lead hafnate (PbHfO<sub>3</sub>) [No. 55]; r2SCAN+rVV10 (remark: doubtful: it includes the strain energy of another functional's geometry); ΔH<sub>f</sub>: -2.82 eV per atom
ZrHfCs<sub>4</sub>Br<sub>12</sub> [No. 166]; DFT-PBEsol; ΔH<sub>f</sub>: -1.83 eV per atom
BeLiAs [No. 129]; DFT-PBEsol; ΔH<sub>f</sub>: -0.49 eV per atom
AlCu<sub>2</sub>N<sub>2</sub>I [No. 119]; DFT-PBE; ΔH<sub>f</sub>: 0.06 eV per atom
Si3GeO8 [P-4m2]; SevenNet-0 (machine-learned potential); ΔH<sub>f</sub>: -2.51 eV per atom
Pt<sub>6</sub>SiGe<sub>3</sub> [No. 12]; DFT-PBE; ΔH<sub>f</sub>: -0.46 eV per atom
Al<sub>3</sub>Ga<sub>2</sub>P<sub>3</sub>As<sub>2</sub> [No. 160]; PET-MAD-S 1.6 (machine-learned potential); ΔH<sub>f</sub>: -0.60 eV per atom
silica (SiO<sub>2</sub>) [No. 33]; DFT-PBE; ΔH<sub>f</sub>: -2.81 eV per atom; vs experimental value: SiO2 (amorphous): formation enthalpy = -903.49 kJ/mol (298.15 K)
Ga<sub>3</sub>TiO<sub>6</sub> [No. 146]; DFT-PBE (remark: doubtful: it includes the strain energy of another functional's geometry); ΔH<sub>f</sub>: -2.01 eV per atom
BiSb<sub>3</sub>Se<sub>3</sub>Te<sub>3</sub> [No. 6]; PBE+D3(BJ); ΔH<sub>f</sub>: -0.24 eV per atom
Ca<sub>4</sub>PSbO [No. 107]; DFT-PBEsol; ΔH<sub>f</sub>: -1.70 eV per atom
Cu3Ti-type SnCu<sub>3</sub>; PET-MAD-S 1.6 (machine-learned potential); ΔH<sub>f</sub>: 0.03 eV per atom; vs experimental value: formation enthalpy = -32.8 kJ/mol (orthorhombic Cu3Ti type)